First-principles data

elementary step Al(C₂H₅)₂* → Al(C₂H₅)* + C₂H₅* on Al₃Sc(111) with mixed Al/Sc termination; rev-vdW-DF2; transition-state Al–C bond length for the bond being broken 2.52 Å; magnitude of the TS imaginary frequency with the slab atoms held fixed 112 cm-1; E_ZPE(TS) − E_ZPE(IS) -0.03 eV
decomposition of adsorbed Al(CH₃)₃F to adsorbed Al(CH₃)₂F and adsorbed CH₃ on the Rh(111) surface; rev-vdW-DF2 (remark: the path may not begin at the reactant's pose; DFT didn't follow the whole path); transition-state Al–C bond length for the bond being broken 2.39 Å; magnitude of the TS imaginary frequency with the slab atoms held fixed 62 cm-1; net Bader charge on the adsorbate in the activated complex -0.23 e; E_ZPE(TS) − E_ZPE(IS) -0.03 eV
reaction Al(C2H5)3* → Al(C2H5)2* + C2H5* on Al/Ni-terminated NiAl(110) precovered with 3.2 C2H5 per nm², 0.94 nm² cell; rev-vdW-DF2 (remark: the saddle has no imaginary mode on a rigid slab); transition-state Al–C bond length for the bond being broken 2.95 Å; net Bader charge on the adsorbate in the activated complex 0.13 e; E_ZPE(TS) − E_ZPE(IS) -0.01 eV
the reaction Al(CH3)3* → Al(CH3)2* + CH3* on Al/Rh-terminated RhAl(110); rev-vdW-DF2; transition-state Al–C bond length for the bond being broken 3.10 Å; magnitude of the TS imaginary frequency with the slab atoms held fixed 33 cm-1; net Bader charge on the adsorbate in the activated complex 0.22 e; E_ZPE(TS) − E_ZPE(IS) -0.04 eV
decomposition of adsorbed Al(CH₃)₂F to adsorbed Al(CH₃)F and adsorbed CH₃ on the Mo(321) surface; rev-vdW-DF2; transition-state Al–C bond length for the bond being broken 2.37 Å; magnitude of the TS imaginary frequency with the slab atoms held fixed 151 cm-1; net Bader charge on the adsorbate in the activated complex -0.37 e; E_ZPE(TS) − E_ZPE(IS) -0.02 eV
dissociation of adsorbed Al(CH₃)₃ into adsorbed Al(CH₃)₂ and CH₃ on Al-terminated θ-CuAl₂(001) with 2.2 preadsorbed acetylacetonate ligands per nm², 1.83 nm² cell, acac: acetylacetonate; rev-vdW-DF2 (remark: the layer has a lower arrangement that the search missed; the layer rearranges into a higher form than its reference, and a lower one may exist; the barrier may be too low, as DFT didn't follow the whole path; getting through the layer probably has a higher barrier); transition-state Al–C bond length for the bond being broken 2.79 Å; magnitude of the TS imaginary frequency with the slab atoms held fixed 78 cm-1; E_ZPE(TS) − E_ZPE(IS) 0.02 eV
reaction Al(C2H5)(EtCp)* → Al(C2H5)* + (EtCp)* on Al/Ir-terminated IrAl(110); rev-vdW-DF2; transition-state Al–C bond length for the bond being broken 2.57 Å; magnitude of the TS imaginary frequency with the slab atoms held fixed 141 cm-1; net Bader charge on the adsorbate in the activated complex 0.70 e; E_ZPE(TS) − E_ZPE(IS) -0.03 eV
elementary step Al(C₂H₅)₃F* + TiF₃* → Al(C₂H₅)₂F* + Ti(C₂H₅)F₃* on the Al-terminated (110) surface of γ-TiAl; rev-vdW-DF2; transition-state Al–C bond length for the bond being broken 3.18 Å; length of the forming C-Ti bond in the transition state 2.17 Å; magnitude of the TS imaginary frequency with the slab atoms held fixed 70 cm-1; net Bader charge on the adsorbate in the activated complex -1.51 e; E_ZPE(TS) − E_ZPE(IS) 0.02 eV
elementary step Al(C₂H₅)Cl₂* + * → AlCl₂* + C₂H₅* on Al-terminated RuAl(100); rev-vdW-DF2; transition-state Al–C bond length for the bond being broken 3.50 Å; magnitude of the TS imaginary frequency with the slab atoms held fixed 28 cm-1; net Bader charge on the adsorbate in the activated complex -1.86 e; E_ZPE(TS) − E_ZPE(IS) -0.03 eV
the reaction Al(C2H5)3Br* + TaBr4* → Al(C2H5)2Br* + Ta(C2H5)Br4* on Al-terminated Al3Ta(110); rev-vdW-DF2 (remark: the barrier may be too low, as DFT didn't follow the whole path); transition-state Al–C bond length for the bond being broken 2.64 Å; length of the forming C-Ta bond in the transition state 2.79 Å; magnitude of the TS imaginary frequency with the slab atoms held fixed 64 cm-1; net Bader charge on the adsorbate in the activated complex -2.56 e; E_ZPE(TS) − E_ZPE(IS) 0.01 eV
elementary step Al(C₂H₅)F₂* + * → AlF₂* + C₂H₅* on Al-terminated Al₃Ti(110); rev-vdW-DF2; transition-state Al–C bond length for the bond being broken 2.67 Å; magnitude of the TS imaginary frequency with the slab atoms held fixed 28 cm-1; net Bader charge on the adsorbate in the activated complex -1.36 e; E_ZPE(TS) − E_ZPE(IS) -0.01 eV
reaction Al(CH3)2(Cp)* → Al(CH3)2* + (Cp)* on Al/Co-terminated CoAl(110); rev-vdW-DF2 (remark: a lower path, on which other bonds change too, may exist; further bonds break past the saddle); transition-state Al–C bond length for the bond being broken 2.50 Å; magnitude of the TS imaginary frequency with the slab atoms held fixed 166 cm-1; net Bader charge on the adsorbate in the activated complex -1.03 e; E_ZPE(TS) − E_ZPE(IS) -0.01 eV
the reaction Al(acac)(CH3)* → Al(acac)* + CH3* on Ru(0001), acac: acetylacetonate; rev-vdW-DF2; transition-state Al–C bond length for the bond being broken 2.64 Å; magnitude of the TS imaginary frequency with the slab atoms held fixed 187 cm-1; net Bader charge on the adsorbate in the activated complex 0.21 e; E_ZPE(TS) − E_ZPE(IS) -0.03 eV